Calculated properties

Crystal & Space group & Case & Theory & Remark & E$_{vac}$ − E$_F$ [eV] \\
\hline
Co3Si & Cmcm & (010) surface, 3.7 Å film & HSE06 & doubtful & 4.27 \\
TiRh3 & Pm-3m & (111) surface, 13.2 Å film & r2SCAN & - & 4.63 \\
(001) AgHf surface & P4/nmm, no. 129 & film thickness 19.6 Å & LDA & - & 4.37 \\
(100) SbScY surface & P4/nmm, no. 129 & film thickness 6.4 Å & LDA & - & 3.64 \\
Ti2NbZn3 & P4/mmm & (110) surface, 7.9 Å film & r2SCAN+D3(BJ) & - & 4.05 \\
(11$\bar{2}$0) Ca$_2$Ga$_2$Mg$_2$Sr surface & R$\bar{3}$m, no. 166 & film thickness 9.7 Å & r2SCAN & - & 3.30 \\
Ti6Al2O & P-3m1 & (0001) surface, 9.3 Å film & HSE06 & - & 4.53 \\
V2W & P-3m1 & (10-10) surface, 14.7 Å film & PBEsol & - & 3.95 \\
Mg4ZnSn3 & P4/mmm & (110) surface, 11.3 Å film & HSE06 & - & 3.92 \\
(10$\bar{1}$1) In$_2$NbSe$_6$Ta$_2$ surface & R32, no. 155 & film thickness 10.1 Å & r2SCAN-L & - & 4.20 \\
(10$\bar{1}$1) CTi$_4$ surface & R$\bar{3}$m, no. 166 & film thickness 5.1 Å & r2SCAN+D3(BJ)-ATM & - & 3.75 \\
Rh2ZnIn2 & P4/mbm & (100) surface, 13.0 Å film & vdW-DF3-opt1 & - & 4.49 \\